First-principles data

Crystal, System, Functional, Remark, Bond length Si-Si [Å], Shortest bond length Si-Ti [Å], Longest bond length Si-Ti [Å], Bond length Si-Mo (to the adsorbate) [Å]
clean C54 TiSi2(001) surface, "surface Si atom (bonded to Si and 4 Ti, and to Mo of the adsorbate; level with the adsorbate-free surface's top heavy atom; one of 2 alike) beside reacted MoCl5 (split into Cl3Mo (on Si and Ti) and 2 × Cl (on Ti)), surface concentration Γ = 0.64 nm⁻²", r²SCAN+rVV10, "the thin slab distorts; the surface is metastable, as it has a lower form; may be in another magnetic state; other products may be lower", 2.50, 2.57, 2.81, 2.52